Computed values

| compound | space group | system | method | remark | result |
|---|---|---|---|---|---|
| ordered InP$_{0.6}$As$_{0.4}$ | I$\bar{4}$m2, no. 119 | - | DFT (PBE) | without LO-TO splitting | highest zone-center phonon frequency 306 cm-1 |
| CuAu-ordered In$_{0.5}$Ga$_{0.5}$Sb | P$\bar{4}$m2, no. 115 | - | DFT-LDA | - | density 5.790 g/cm³; mean distance to the nearest neighbour 2.682 Å; lattice constant a 4.423 Å; lattice constant c 6.276 Å; mean distance from the Sb site to its 4 nearest neighbours 2.713 Å |
| Au1 Rb1 Se1 | Cmcm, no. 63 | under biaxial strain of +2.4% in the (100) plane, other dimensions fixed | HSE06@PBE | - | theoretical smallest direct gap 2.823 eV |
| 1T-TiSe$_2$ | - | (0001) plane strained biaxially by +1.5% | r2SCAN meta-GGA | - | density of states within about 0.2 eV of the Fermi level 0.216 states/eV per atom; mean Fermi velocity 3.579 10⁵ m/s |